First-principles data

| Formula | Symmetry | Case | Method | Result |
|---|---|---|---|---|
| monoclinic Cl | No. 14 | under 1.5 GPa pressure | r2SCAN+D3(BJ) | maximum first-shell Cl–neighbour separation r<sub>max</sub> 2.017 Å; volumetric change -11.03 % |
| rhombohedral NbMoCN | No. 160 | under 5 GPa pressure | r²SCAN | electronic density of states near the Fermi level (within about 0.2 eV) 0.366 states/eV per atom; ⟨v<sub>F</sub>⟩ 5.469 10⁵ m/s |